Calculations on a neutral Pt-on-Sc antisite in ScPt3Al2 [P63/mmc] (48-atom cell, from the pure elements) with MACE-MPA-0 (machine-learned potential) yield an energy of formation of 2.7 eV.
Calculations on a neutral Mn antisite on the Nb site in Nb2Mn3Ir [P63/mmc] (36-atom host supercell) with r2SCAN (remark: doubtful: the moment doesn't fit the electron count, so bands are partly filled on this k-mesh) yield a total magnetic moment per cell of 37.15 μB and a max. atomic spin moment ms of 3.767 μB.
With HSE06, we obtain for a 2D sheet of ordered W0.5Mo0.5O3 [Pm] (layer count 1) (remark: doubtful) a CBM depth below vacuum of 6.8 eV.
With PBEsol, we obtain for a neutral Ta vacancy (site 4 of 5) in Ta11Ru [C2/m] (24-atom host supercell) an electronic density of states near the Fermi level (within about 0.4 eV) of 1.078 states/eV per atom.
With r2SCAN+SOC, we obtain for the (10-10) surface of Ti3Ir2In3 [P-62m] (19.0 Å film) an electron work function of 4.2 eV.
With WC, we obtain for ordered VMo0.5W0.5O5 [P-4] a magnetic moment of 0.1 μB per atom.
With HSE06, we obtain for Au5Cu4Ge [P4/mmm] (remark: doubtful: it includes the strain energy of another functional's geometry) an E_form of 0.0 eV atom⁻¹.
With MACE-MPA-0 (machine-learned potential), we obtain for Fe substituting for Si in Hf5Si3 [P63/mcm] (on 1 of 12 sublattice sites) an energy of substitution of 2.0 eV.
With HSE06, we obtain for a neutral Ir antisite on the Si site in TaIrSi [Pnma] (relative to the pure elements, supercell of 24 atoms) (remark: doubtful: it includes the strain energy of another functional's geometry) an energy of formation of 2.5 eV.
Calculations on Au4Ag5In [C2/m] with SevenNet-l3i5 (machine-learned potential) yield a volume per atom of 18 Å3/atom.
With PET-MAD-S 1.6 (machine-learned potential), we obtain for V3Cu [Cmmm] a volume per atom of 13 Å3/atom.
Calculations on CdAl4As4S [R3m] with DD-PBE0 yield a calculated widest gap in the density of states around EF of 2.295 eV and a calculated E_LUMO − E_HOMO of 2.295 eV.
With rev-vdW-DF2, we obtain for ordered Si0.5Ge0.5S2 [I41/a] a volume per atom of 22 Å3/atom.
Calculations on Pb2Si7C [Cm] with HSE06 yield an electronic density of states near the Fermi level (within about 0.4 eV) of 0.122 states/eV per atom.
Calculations on the (100) surface plane of CaMgIn [P4/nmm] (slab thickness = 4.4 Å) with r2SCAN yield an electron work function of 3.3 eV.
With Stillinger-Weber (force field), we obtain for ordered Cd0.6Hg0.4S0.4Te0.6 [R3m] a volume per atom of 30 Å3/atom.
Calculations on the (100) surface of La3AlO [Cmcm] (7.6 Å film) with r2SCAN yield an E_surf of 0.9 J m-2.
With PBEsol, we obtain for Sc4Ni5Zn [P4/mmm] an electronic density of states near the Fermi level (within about 0.4 eV) of 0.626 states/eV per atom.
With r2SCAN, we obtain for the (11-20) surface plane of SrPdSb [P63/mmc] (slab thickness = 11.2 Å) an electron work function of 4.0 eV.
Calculations on a neutral S vacancy (next to 2 Mo and 1 Re) in Mo3ReS6Se2 [Pmm2] (24-atom cell) with r2SCAN+D3(BJ) yield an electronic density of states near the Fermi level (within about 0.4 eV) of 0.170 states/eV per atom.
With r2SCAN, we obtain for Si substituting for Ni in SrLaNiO4 [I4mm] (on 1 of 5 sublattice sites) a lattice parameter along the a axis of 3.788 Å, a lattice parameter c of 12.52 Å, a mean dopant–neighbour distance over the 6 closest atoms of 1.829 Å and a ΔV/V (per-atom volumes) of -0.551 %.
With BEEF-vdW, we obtain for a neutral Cd vacancy in CdSnAs2 (cadmium tin diarsenide) [P-4m2] (32-atom host supercell) (remark: doubtful) a total magnetic moment per cell of 0.482 μB and a max. atomic spin moment ms of 0.033 μB.
With r2SCAN, we obtain for the (110) surface plane of InAl5 [P4/mmm] (slab thickness = 6.3 Å) (remark: doubtful) an electron work function of 4.5 eV.
Calculations on Fe substituting for Ti in HfTiInN [P-3m1] (on 1 of 8 sublattice sites) with HSE06 yield an energy of substitution of 2.2 eV.
Calculations on a neutral U vacancy in K2UO4 (potassium monouranate) [I4/mmm] (35-atom host supercell) with HSE06 yield a calculated E_LUMO − E_HOMO of 0.043 eV, a total magnetic moment per cell of 6 μB and a max. atomic spin moment ms of 0.955 μB.
Calculations on In substituting for Sn in wurtzstannite copper zinc tin sulphide (on 1 of 4 sublattice sites) with HSE06 yield a calculated E_LUMO − E_HOMO of 0.000 eV.
Calculations on the (100) surface plane of SrMgPdSi2 [I-4m2] (slab thickness = 6.3 Å) with HSE06 (remark: doubtful: it includes the strain energy of another functional's geometry) yield an E_surf of 1.1 J m-2.
Calculations on the (10-11) surface of LaCu2P2 [P-3m1] (12.1 Å film) with r2SCAN+rVV10 yield an E_surf of 0.8 J m-2.
With PBEsol, we obtain for the (110) surface plane of VW8 [I4/mmm] (slab thickness = 19.9 Å) (remark: doubtful) an electronic density of states near the Fermi level (within about 0.2 eV) of 0.583 states/eV per atom.
Calculations on Y4ScAg5 [P4/mmm] with r2SCAN+rVV10 yield a volume per atom of 23 Å3/atom.
With PBEsol+DMFT, we obtain for a neutral Mn vacancy in MnPt5P [P4/mmm] (28-atom host supercell) a largest screened d-shell local moment in the paramagnetic phase of 4.173 μB and a highest instantaneous on-site magnetic moment of the d electrons of 4.247 μB.
Calculations on a neutral Ge vacancy (next to 1 Ge and 3 Si) in GeSi2 [Amm2] (36-atom host supercell) with HSE06 yield a calculated E_LUMO − E_HOMO of 0.000 eV.